- Li7Ta7WO24 (R3): r²SCAN net magnetization 0.00 μB/atom